| formula | space group | system | functional | remark | result |
|---|---|---|---|---|---|
| Cd2MgO7Zn4 | Cm | -0.5% biaxial strain in the (001) plane | PBE0 | - | theoretical VBM–CBM gap 2.99 eV |
| ordered Mg0.25Zn0.75S0.5Te0.5 | R3m | - | r²SCAN | doubtful | κL along the c axis at 300 K 4.493 W/m-K |
| SnGeC2 | Cmmm | - | SOGGA11 | - | largest normal-mode wavenumber at the simulation cell's Brillouin-zone center 773.0 1/cm; mixing energy relative to GeC and SnC in the P42/mnm structure 36.33 meV per atom |
| Cd4Mg2S3Se3 | P3m1 | - | r²SCAN+D3(BJ) | - | theoretical VBM–CBM gap 1.58 eV |
| Al5AsGaP5 | Cm | - | r²SCAN | - | volume per atom 20.9 A^3/atom |
| PdNi3Si4 | Amm2 | +2% biaxial strain in the (100) plane | r²SCAN+rVV10 | - | volume per atom 12.1 A^3/atom |
| ordered Ta0.5Nb2.5Co | I4/mmm | - | MS-PBEl | - | density of electronic states g(E) within roughly 0.2 eV on either side of the Fermi level 1.052 states/eV per atom |
| Pb2SSeSnTe | Amm2 | - | r²SCAN | doubtful: the cell and its end members may not have kept one structure | mixing energy relative to Pb3SSeTe and Sn3SSeTe in the I4mm structure -2.263 meV per atom |
| InAl3P3As | P3m1 | - | WC | - | theoretical minimum direct band gap 1.531 eV |
| Ru4Al3In9 | P1 | - | r²SCAN | - | volume per atom 21.0 A^3/atom |
| AgAl4Mg | C2/m | +2.4% biaxial strain in the (001) plane | EAM (force field) | - | strain energy 4.324 meV per atom; average in-plane stress (tensile positive) 1.470 GPa |
| AlGaTe5 | I-4 | - | PBEsol+D3(BJ)-ATM | - | heat of formation -0.22 eV atom⁻¹ |
| BiF6Tl | R-3m | - | DFT-LDA | - | theoretical VBM–CBM gap 1.60 eV |
| Co2FeGa3In | C2/m | - | r²SCAN | doubtful | density of electronic states g(E) within roughly 0.4 eV on either side of the Fermi level 0.400 states/eV per atom; spin polarisation near the Fermi level -44.55 %; largest normal-mode wavenumber at the simulation cell's Brillouin-zone center 313.6 1/cm; maximum site-projected spin moment 2.204 μ_B |
| HfNbPd4 | Pmmm | - | TM | doubtful: it includes the strain energy of another functional's geometry | heat of formation -0.57 eV atom⁻¹ |
| ordered Cs1.5K0.5Te | P-4m2 | - | PBEsol0 | - | theoretical minimum direct band gap 3.118 eV |